According to r2SCAN+D3(BJ)-ATM, Sr5Si4 (C2/m) has a density of states within about 0.2 eV of the Fermi level of 0.324 states/eV per atom.